DFT results

A defect pair of a Ti-for-Mg substitution and a F-for-O substitution in rock-salt magnesium oxide was studied in r2SCAN meta-GGA (remark: at or just beyond a band edge in HSE06), where its acceptor ionization energy (0/−) equals 6.11 eV. A vacant O site in triclinic magnesium pyrosulfate (MgS2O7) (P-1, no. 2) (crystallographic site 2i, (x, y, z) = (0.22, 0.52, 0.86)) was studied in r2SCAN with HSE06 band edges (remark: From another starting structure this defect rearranged the whole cell, so a lower form exists, its energies are upper limits, and its levels may be wrong), where its double donor level (2+/+) above Ev equals 0.75 eV, its double donor level (2+/+) below Ec equals 7.11 eV, its donor level (+/0) above Ev equals 1.47 eV, its donor ionization energy (+/0) equals 6.40 eV, its acceptor ionization energy (0/−) equals 5.03 eV and its acceptor level (0/−) below Ec equals 2.83 eV. Within r2SCAN with HSE06 band edges, antisite Zr on the Ge sublattice in monoclinic K2ZrGe2O7 (C2/c, no. 15) is found to have a donor level (+/0) above Ev of 1.33 eV, a donor ionization energy (+/0) of 4.61 eV, a transition level (0/2−) above Ev of 4.81 eV and a transition level (0/2−) below Ec of 1.13 eV. Within HSE06 hybrid DFT, a Li-for-Mg substitution in trigonal Sr3Mg2Cu2As4 (P-3m1, no. 164) is found to have an acceptor ionization energy (0/−) of 0.02 eV and an acceptor level (0/−) below Ec of 0.98 eV. A defect pair of a N-for-O substitution and a Ga-for-Al substitution in theta-alumina was studied in HSE06 hybrid DFT, where its transition level (3+/+) above Ev equals 0.03 eV, its transition level (3+/+) below Ec equals 6.54 eV, its donor level (+/0) above Ev equals 1.33 eV, its donor ionization energy (+/0) equals 5.24 eV, its acceptor ionization energy (0/−) equals 2.60 eV and its acceptor level (0/−) below Ec equals 3.97 eV. Within r2SCAN with HSE06 band edges, N at an interstitial site in zinc-blende Ge0.5Si0.5 (F-43m, no. 216) is found to have a donor level (+/0) above Ev of 0.36 eV, a donor ionization energy (+/0) of 0.74 eV, an acceptor ionization energy (0/−) of 0.61 eV and an acceptor level (0/−) below Ec of 0.48 eV. Sn on Bi's site in bismuthinite (Bi2S3) (Pnma) (site 4c at 0.01 0.25 0.17) was studied in r2SCAN+rVV10 with HSE06 band edges (remark: further charges may be stable), where its transition level (+/−) above Ev equals 0.99 eV and its transition level (+/−) below Ec equals 1.00 eV. An oxygen divacancy in cubic scandium oxide was studied in PBE0, where its transition level (4+/3+) above Ev equals 3.37 eV, its triple donor level (3+/2+) above Ev equals 3.54 eV, its double donor level (2+/+) above Ev equals 4.15 eV, its donor level (+/0) above Ev equals 4.79 eV and its acceptor ionization energy (0/−) equals 5.65 eV.